1. Si(100) 2×1 with both atoms of every dimer bearing one Cl, etch step (*Ge)SiCl3 + Cl2(g) → *GeCl + SiCl4(g) (Cl2 breaking the last Si-Ge back bond; once the site has reacted with 2 Cl2; Ge in place of two of the site's Si neighbours), 1.18 nm² cell: r2SCAN+rVV10 (remark: includes the strain of a crowded layer) ΔZPE of reaction (separated reactants → separated products) 0.03 eV